C13H13NO6 [P-1, No. 2] | r2SCAN+rVV10 | E_form: -0.28 eV atom⁻¹
Sc5In4Al [P4/mmm, No. 123] | r2SCAN | E_form: -0.54 eV atom⁻¹
Sr2Cu4SnAs3 [P-4m2, No. 115] | r2SCAN | E_form: -0.56 eV atom⁻¹
Re3B [Cmcm, No. 63] | r2SCAN | E_form: -0.23 eV atom⁻¹
Ti5SnN [Immm] | r2SCAN | E_form: -0.71 eV atom⁻¹
Sc3Pt3Al8 [C2/m, No. 12] | r2SCAN | E_form: -0.88 eV atom⁻¹
Zr4As3P [R-3m, No. 166] | r2SCAN | E_form: -1.34 eV atom⁻¹
Hf4V3Mn5 [Amm2, No. 38] | r2SCAN | E_form: -0.17 eV atom⁻¹
Ba2Au3In4Ge [P-4m2, No. 115] | r2SCAN | E_form: -0.60 eV atom⁻¹
RbLi2BN2 [I4/mmm, No. 139] | r2SCAN | E_form: -0.81 eV atom⁻¹
WCo2Pt [I-4m2, No. 119] | r2SCAN | E_form: -0.05 eV atom⁻¹
C3H12F3N [Pnma] | r2SCAN+rVV10 | E_form: -0.70 eV atom⁻¹
VMoPt6 [C2/m] | r2SCAN | E_form: -0.41 eV atom⁻¹
Sr2AlGeAs [P2_1/m, No. 11] | r2SCAN+rVV10 | E_form: -0.84 eV atom⁻¹
MgPt7In2P2 [I4/mmm, No. 139] | r2SCAN | E_form: -0.59 eV atom⁻¹
Ta3VRu2 [Cmmm, No. 65] | r2SCAN | E_form: -0.39 eV atom⁻¹
Zr2V3Pt [P6_3/mmc, No. 194] | r2SCAN | E_form: -0.46 eV atom⁻¹
Bi3AlSe6 [Cmc21] | r2SCAN+rVV10 | E_form: -0.52 eV atom⁻¹
Na2Ni2MnO6 [C2/m, No. 12] | r2SCAN+U | E_form: -1.54 eV atom⁻¹
C16H14IN3O2 [P1, No. 1] | r2SCAN+rVV10 | E_form: -0.04 eV atom⁻¹
CrMnPtGa [F-43m, No. 216] | r2SCAN | E_form: -0.45 eV atom⁻¹
Mg3Ag3Al2 [Immm, No. 71] | r2SCAN | E_form: -0.10 eV atom⁻¹
Fe2Rh4GaAl [P4/mmm, No. 123] | r2SCAN | E_form: -0.64 eV atom⁻¹
K3MnBr5 [I4/mcm, No. 140] | r2SCAN+U+rVV10 | E_form: -1.72 eV atom⁻¹
Y2IrAgAl4 [Amm2] | r2SCAN | E_form: -0.68 eV atom⁻¹
PdCr2S4 [Fd-3m, No. 227] | r2SCAN | E_form: -0.80 eV atom⁻¹
Cr3TeBr7 [P3m1] | r2SCAN+U+rVV10 | E_form: -0.89 eV atom⁻¹
FrDyCdSe3 [Cmcm, No. 63] | r2SCAN+rVV10 | E_form: -1.59 eV atom⁻¹
CaGa2Se4 (calcium selenogallate) [Cccm, No. 66] | r2SCAN+rVV10 | E_form: -1.16 eV atom⁻¹
Li3Tl [Fm-3m, No. 225] | r2SCAN | E_form: -0.26 eV atom⁻¹
La15Mg4In [P4/mmm, No. 123] | r2SCAN | E_form: -0.10 eV atom⁻¹
Sc14ZrNb [Amm2, No. 38] | r2SCAN | E_form: 0.08 eV atom⁻¹